| compound | functional | remark | formation energy of an Ag vacancy, E_f^vac [eV] | formation energy of the Ag self-interstitial atom (SIA) [eV] |
|---|---|---|---|---|
| Ag self-diffusion in bulk fcc Ag | r2SCAN | this method missed its lab check | 0.84 | 2.99 |